Calculated properties

formula	symmetry	theory	result	expt.
TaW2	I4/mmm, no. 139	DFT-PBEsol	density ρ 18.72 g cm⁻³; E_hull (compound itself excluded from the hull) -9 meV/atom; Fermi-level density of states 0.37 per eV per atom	-
KHfTi2N4	R3m, no. 160	DFT-r2SCAN	density ρ 6.43 g cm⁻³; energy of cohesion 6.03 eV atom⁻¹; Fermi-level density of states 0.315 per eV per atom	-
CaLaCoNiAl4	P21/m, no. 11	DFT-PBEsol	density ρ 4.62 g cm⁻³; E_hull (compound itself excluded from the hull) 28 meV/atom; Fermi-level density of states 0.47 per eV per atom	-
Al3MoO6	R32	r2SCAN+U	density ρ 4.89 g cm⁻³; E_hull (compound itself excluded from the hull) 25 meV/atom	-
GaAsO4	P2/c	DFT-r2SCAN	density ρ 4.27 g cm⁻³; E_hull (compound itself excluded from the hull) -56 meV/atom; energy of cohesion 4.49 eV atom⁻¹	GaAsO4 (hexagonal, P3121): density 4.2 g/cm³ (calculated from X-ray cell)
TiIrVO6	P-421m, no. 113	DFT-r2SCAN	density ρ 6.93 g cm⁻³; E_hull (compound itself excluded from the hull) 64 meV/atom; energy of cohesion 5.98 eV atom⁻¹	-
Li3MnScTiO6	C2, no. 5	r2SCAN+U	density ρ 3.75 g cm⁻³; E_hull (compound itself excluded from the hull) 39 meV/atom	-
Mg10ZnO10(OH)F	R-3m, no. 166	r2SCAN+rVV10	density ρ 3.81 g cm⁻³; E_hull (compound itself excluded from the hull) 28 meV/atom; energy of cohesion 5.10 eV atom⁻¹	-
Y2Cu2In	P4/mbm, no. 127	DFT-r2SCAN	density ρ 6.61 g cm⁻³; energy of cohesion 4.12 eV atom⁻¹; Fermi-level density of states 0.799 per eV per atom	-
Ti16O31	Imm2, no. 44	DFT-r2SCAN	density ρ 3.84 g cm⁻³; E_hull (compound itself excluded from the hull) 30 meV/atom; energy of cohesion 6.75 eV atom⁻¹; Fermi-level density of states 0.11 per eV per atom	-
W16Mo15Ru	Immm, no. 71	DFT-r2SCAN	density ρ 14.80 g cm⁻³; E_hull (compound itself excluded from the hull) 33 meV/atom; energy of cohesion 6.80 eV atom⁻¹; Fermi-level density of states 0.62 per eV per atom	-
RbAl3Sb2Te2	I-4m2, no. 119	r2SCAN+rVV10	density ρ 4.33 g cm⁻³; E_hull (compound itself excluded from the hull) 32 meV/atom; energy of cohesion 3.39 eV atom⁻¹	-
Pr2AlO3N	Immm, no. 71	DFT-r2SCAN	density ρ 6.88 g cm⁻³	-
Pd3Au3Zn2Al4	Immm, no. 71	DFT-r2SCAN	density ρ 10.66 g cm⁻³; E_hull (compound itself excluded from the hull) 59 meV/atom; energy of cohesion 3.87 eV atom⁻¹; Fermi-level density of states 0.24 per eV per atom	-
CaNiGe2	Cmcm, no. 63	DFT-r2SCAN	density ρ 5.56 g cm⁻³; E_hull (compound itself excluded from the hull) -12 meV/atom; energy of cohesion 4.19 eV atom⁻¹; Fermi-level density of states 0.42 per eV per atom	-
RaSn12Te13	R-3, no. 148	r2SCAN+rVV10	density ρ 6.41 g cm⁻³; E_hull (compound itself excluded from the hull) 26 meV/atom; energy of cohesion 3.30 eV atom⁻¹	-